a-MgSiO3, reaction Mg-O + HF → Mg-F + H-O of one molecule with one Mg-O bond, at one 2.03 Å bond picked as typical, with the attacked Mg bonded to 5 O, and the leaving O to 1 Si and 2 Mg at angles of 121° and 124° to the bond, in the product / r2SCAN+rVV10 (remark: a learned potential made the glass; other bonds change too; the molecule falls apart with no barrier; the attacked bond doesn't fully break) / net charge on the attacked Mg by Bader partitioning 1.70 e / Bader charge on the leaving O atom -1.54 e / net atomic charge of the molecule's F from Bader analysis -0.83 e / atoms-in-molecules (AIM) net charge of the transferred hydrogen 0.67 e